With HSE06, we obtain for an O vacancy near the interface of Al2SiO5 on GaN(0001) (5.0 Å into the amorphous Al2SiO5 from interface 1, the Ga face, (0001), of GaN against Al2SiO5, at a site bonded to 2 Al + 1 Si) (remark: one site in one model; a metastable level; this method missed its lab check; includes rebonding) an ε_vert(0→+1) − E_VBM(GaN) of -0.03 eV, a reorganization energy in the final charge state, q = 0 → +1 of 2.01 eV and a ΔQ (+1/0) of 16.6 amu^½ Å.

Calculations on an N vacancy near the interface of a SiO₂ layer on the polar faces of GaN (GaN (0001̄) N-face against SiO₂, interface 2, 3.2 Å into GaN, site bonded to 4 Ga) with HSE06 (remark: one site in one model; a metastable level; not converged with the cell's size; this method missed its lab check; includes rebonding) yield an ε_vert(+2→+1) − E_VBM(GaN) of 1.82 eV, a reorganization energy in the final charge state, q = +2 → +1 of 1.03 eV, an ε_vert(+1→+2) − E_VBM(GaN) of -0.16 eV, a reorganization energy in the final charge state, q = +1 → +2 of 0.96 eV and a ΔQ (+2/+1) of 10.8 amu^½ Å.

With HSE06, we obtain for a vacant N site close to the coherent, pseudomorphic Al₀.₅Ga₀.₅N/GaN(0001) interface (4.2 Å into the GaN from interface 1 (Ga-face (0001) GaN against Al₀.₅Ga₀.₅N), site bonded to 4 Ga) (remark: one site in one model; a metastable level; this method missed its lab check) an ε_vert(+3→+2) − E_VBM(GaN) of 1.47 eV, a reorganization energy in the final charge state, q = +3 → +2 of 0.95 eV, an ε_vert(+2→+3) − E_VBM(GaN) of -0.34 eV, a reorganization energy in the final charge state, q = +2 → +3 of 0.86 eV and a ΔQ (+3/+2) of 3.9 amu^½ Å.

Calculations on substitutional N on the O site near the interface of Al₂O₃ on GaN(0001) (2.7 Å inside the a-Al₂O₃ layer, measured from interface 1 with the Ga-face (0001) of GaN, site bonded to 3 Al atoms) with HSE06 (remark: one site in one model; this method missed its lab check) yield an ε_vert(0→-1) − E_VBM(GaN) of 2.71 eV, a reorganization energy in the final charge state, q = 0 → -1 of 1.24 eV, an ε_vert(-1→0) − E_VBM(GaN) of 0.29 eV, a reorganization energy in the final charge state, q = -1 → 0 of 1.18 eV and a ΔQ (0/-1) of 1.9 amu^½ Å.